Calculated properties

[ωB97X-D3(BJ)] ligand redistribution ZrHCl3(g) + AlH3(g) → ZrH2Cl2(g) + AlH2Cl(g): ΔS of reaction at 1 bar and 298 K = 17.9 J/(mol K), ZPE correction to ΔH_rxn = 1.1 kJ mol⁻¹
[ωB97X-D3(BJ)] gas-phase ligand exchange Sn(N(CH3)2)4 + SiH2Cl2 → Sn(N(CH3)2)3Cl + SiH2ClN(CH3)2: ΔS of reaction at 1 bar and 298 K = 17.1 J/(mol K), ZPE correction to ΔH_rxn = 3.6 kJ mol⁻¹